Simulation summary

Compound  Space group  Theory  Result
C15H12FN3O2  P-1  r2SCAN+rVV10  mean electron mass 5.30 electron masses
Mg8Ir2Ga  C2/m  r²SCAN  mean Bader basin volume (Mg) 6.9 Å³; mean Bader basin volume (Ir) 50.5 Å³; mean Bader basin volume (Ga) 44.2 Å³